First-principles data

compound	symmetry	case	method	remark	result
aluminum antimonide	F-43m	interstitial lithium at an intrinsic stacking fault on the (111) plane, charge +1	PBEsol on rescaled r2SCAN geometries (VASP)	not checked against measurements; uncertain by about 0.005 eV from the potential step across the fault	segregation energy (on the lowest site in the fault, negative if bound, from the side of the polar fault on which the guest's energy is lower) -0.048 eV
Hf substituting for one Sc atom at a depth of 2.6 Å in Sc-terminated ScSi(010)	-	axes c < a < b	r2SCAN+rVV10 on rescaled rev-vdW-DF2 geometries	the same calculation in rev-vdW-DF2 missed its lab check on pure metals; reference state: run without spin, though it may be magnetic	segregation energy (from the like site 4.8 Å deep, negative if this site is favored) 0.02 eV
gold	Fm-3m	phosphorus replacing gold at the intrinsic stacking fault on the (111) plane	PBEsol on rescaled r2SCAN geometries (VASP)	not checked against measurements; a lower structure may be missing	segregation energy (on the site nearest the fault plane, negative if bound) -0.057 eV
Co/Si-terminated CoSi(100) with one Co atom 3.0 Å below the surface replaced by Zr	-	-	BEEF-vdW on rescaled rev-vdW-DF2 geometries	the same calculation in rev-vdW-DF2 missed its lab check on pure metals	segregation energy (from the like site 4.3 Å deep, negative if this site is favored) -1.11 eV
CdSe	P63mc	interstitial He at the I2 stacking fault on (0001), charge 0	HSE06 on r2SCAN geometries (VASP)	not checked against measurements	segregation energy (on the lowest site in the fault, negative if bound) 0.120 eV
Pd substituting for one Si atom at a depth of 2.7 Å in Si-terminated IrSi(011)	-	axes b < a < c	BEEF-vdW on rescaled rev-vdW-DF2 geometries	the same calculation in rev-vdW-DF2 missed its lab check on pure metals; reference state: a whole plane shifted sideways, so it may depend on the slab's size	segregation energy (from the like site 4.5 Å deep, negative if this site is favored) -0.05 eV
boron phosphide	F-43m	vacant P site at the coherent twin boundary lying on the (111) plane, a rotation twin, charge +1	r2SCAN (VASP)	not checked against measurements; uncertain by about 0.005 eV from the potential step across the fault	segregation energy (on the site nearest the fault plane, negative if bound, from the side of the polar fault on which the guest's energy is lower) 0.147 eV; segregation energy (on the lowest site near the fault, negative if bound, from the side of the polar fault on which the guest's energy is lower) 0.013 eV
substitutional Nb at a top-layer Co site of the Co/Si-terminated CoSi2(110) surface	-	-	r2SCAN+rVV10 on rescaled rev-vdW-DF2 geometries	the same calculation in rev-vdW-DF2 missed its lab check on pure metals; reference state: metastable, as the impurity lies lower away from the site	segregation energy (from the like site 3.8 Å deep, negative if this site is favored) -1.42 eV
InAs	F-43m	interstitial Li at the intrinsic stacking fault on (111), charge +1	HSE06 on r2SCAN geometries (VASP)	not checked against measurements; uncertain by about 0.005 eV from the potential step across the fault	segregation energy (on the lowest site in the fault, negative if bound, from the side of the polar fault on which the guest's energy is lower) 0.164 eV; segregation energy (on the lowest site near the fault, negative if bound, from the side of the polar fault on which the guest's energy is lower) -0.003 eV
δ-Ni2Si(100) slab with one atom of its terminating Ni plane replaced by Rh	-	axes b < a < c	RPBE on rescaled rev-vdW-DF2 geometries	the same calculation in rev-vdW-DF2 missed its lab check on pure metals; run without spin, though it may be magnetic	segregation energy (from the like site 4.4 Å deep, negative if this site is favored) 0.10 eV